Computed values

Formula  Symmetry  Case  Functional  Remark  γ (relative to bulk and molecular H2) [J/m²]
ordered Si0.5Ge0.5(100) slab  Iba2, orthorhombic  H-capped slab of thickness 13.5 Å  PET-OMat-S (machine-learned potential)  -  0.127
zinc-blende tin monocarbide(110) slab  F-43m, cubic  H-capped slab of thickness 10.7 Å  DFT-PBE  -  -0.220
4H-Ge  P63/mmc  (0001) surface, 20.0 Å film, hydrogen-capped  LAK  doubtful: it includes the strain energy of another functional's geometry  0.213
diamond cubic Si  Fd-3m  (110) surface, 7.7 Å film, hydrogen-capped  DFT (LDA)  -  0.112
SnSi2Ge3  I-4m2  (100) surface, 4.0 Å film, hydrogen-capped  PET-OMAD-S (machine-learned potential)  -  0.262
SnGe  F-43m  (110) surface, 8.8 Å film, hydrogen-capped  DFT-PBE  -  0.415
3C-carborundum(110) slab  -  H-capped slab of thickness 7.7 Å  DFT-r2SCAN  doubtful: it includes the strain energy of another functional's geometry  -0.067
C  Fd-3m  (111) surface, 10.3 Å film, hydrogen-capped  DFT (LDA)  doubtful: it includes the strain energy of another functional's geometry  -1.061